Computed values

Task: estimate the PBEsol result for AlAgSeS (I212121) (under biaxial strain of -3% in the (001) plane, other dimensions fixed).
Answer: calculated smallest direct gap 1.681 eV

Q: What does PBE give for WN (P63mc) (remark: without LO-TO splitting)?
A: The highest zone-center phonon frequency is 712 cm-1.

Q: What does LDA give for orthorhombic TiBaO3 (under biaxial strain of -1.5% in the (010) plane)?
A: The calculated band gap is 2.01 eV.
As measured, unstrained TiBaO3 (tetragonal, P4mm) has a band gap of 3.2 eV.

Task: estimate the SevenNet-0 (machine-learned potential) result for SnHfS4 (P-4m2).
Answer: formation energy -0.81 eV/atom